Simulation summary

r²SCAN run on amorphous gallium-zinc oxide (1:2 Ga:Zn), Zn atom (bonded to 3 O and 1 H; to 4 O without the defect; 1.68 Å from the defect) at interstitial H (charge -1; as H on metal; nearest metals Zn at 1.6 Å, Zn at 1.7 Å, Zn at 2.9 Å, Zn at 3.1 Å and Ga at 3.2 Å) (remark: not checked against measurements; a learned potential made the glass; usually not the lowest form at this charge; without the cell's charged background, about 0.2 eV higher per unit of positive charge; with the core hole its sign may differ) finished: Zn 1s XPS binding energy shift (initial-state approximation) referenced to the mean of all Zn sites in the defect-free film = -0.17 eV, initial-state Zn 1s core-level shift (CLS) from the same atom's binding energy in the pristine structure = 0.01 eV
r²SCAN run on amorphous gallium-zinc oxide (1:5 Ga:Zn), Zn atom (bonded to 4 O; 3.33 Å from the defect) at interstitial H (charge +1; as a hydroxyl; nearest metals Zn at 2.3 Å, Zn at 2.3 Å, Zn at 2.5 Å, Zn at 2.6 Å and Zn at 2.6 Å) (remark: not checked against measurements; a learned potential made the glass; without the cell's charged background, about 0.2 eV higher per unit of positive charge; with the core hole its sign may differ) finished: Zn 1s XPS binding energy shift (initial-state approximation) referenced to the mean of all Zn sites in the defect-free film = 0.40 eV, initial-state Zn 1s core-level shift (CLS) from the same atom's binding energy in the pristine structure = -0.01 eV